| crystal | symmetry | system | functional | mean NN distance [Å] | average distance from the Sc site to its 3 nearest neighbors [Å] |
|---|---|---|---|---|---|
| ScB2N3 | P-6m2 | on the lattice of AlB2N3 | PBE+D3(BJ) | 1.673 | 1.898 |